Computed values

La5Pb3Se (space group P63/mcm) by DFT (r2SCAN) -> DOS at the Fermi level (SOC included) 0.48 per eV per atom
orthorhombic CoUSi2 (space group Cmcm, No. 63) by DFT (r2SCAN) -> DOS at the Fermi level (SOC included) 0.71 per eV per atom
Sr2BiZnO5 (space group Cmc21) by DFT (r2SCAN) -> DOS at the Fermi level (SOC included) 0.20 per eV per atom
orthorhombic Sn5Ni3La2 (space group Ibam, No. 72) by DFT (r2SCAN) -> DOS at the Fermi level (SOC included) 0.35 per eV per atom
HfZr2Al2 (space group P4/mbm) by DFT (r2SCAN) -> DOS at the Fermi level (SOC included) 0.97 per eV per atom, cohesive energy with SOC 5.30 eV per atom
rhombohedral GaHf2C (space group R3m, No. 160) by DFT (r2SCAN) -> DOS at the Fermi level (SOC included) 0.22 per eV per atom
SrInSn (space group P63/mmc) by DFT (r2SCAN) -> DOS at the Fermi level (SOC included) 0.12 per eV per atom
orthorhombic MoSnO4 (space group Cmmm, No. 65) by DFT (r2SCAN) -> DOS at the Fermi level (SOC included) 0.24 per eV per atom
rhombohedral PtNiTe2 (space group R3m, No. 160) by r2SCAN+rVV10 -> DOS at the Fermi level (SOC included) 0.48 per eV per atom
tetragonal Pt4Sr2Si2As (space group I-4m2, No. 119) by DFT (r2SCAN) -> DOS at the Fermi level (SOC included) 0.32 per eV per atom
Nb4RuPt3 (space group Pmmm) by DFT (r2SCAN) -> DOS at the Fermi level (SOC included) 0.70 per eV per atom, cohesive energy with SOC 6.46 eV per atom
monoclinic AlTa (space group P2_1/m, No. 11) by DFT (r2SCAN) -> DOS at the Fermi level (SOC included) 0.47 per eV per atom, cohesive energy with SOC 5.83 eV per atom
tetragonal SnPt2Ca5 (space group I4/mcm, No. 140) by DFT (r2SCAN) -> DOS at the Fermi level (SOC included) 0.50 per eV per atom
tetragonal PtCrTa6 (space group I4/mmm, No. 139) by DFT (r2SCAN) -> DOS at the Fermi level (SOC included) 0.58 per eV per atom, cohesive energy with SOC 6.87 eV per atom
orthorhombic ZnIr2La3 (space group Pnma, No. 62) by DFT (r2SCAN) -> DOS at the Fermi level (SOC included) 0.80 per eV per atom, cohesive energy with SOC 4.95 eV per atom
monoclinic ZnPt2 (space group C2/m, No. 12) by DFT (r2SCAN) -> DOS at the Fermi level (SOC included) 0.54 per eV per atom, cohesive energy with SOC 4.33 eV per atom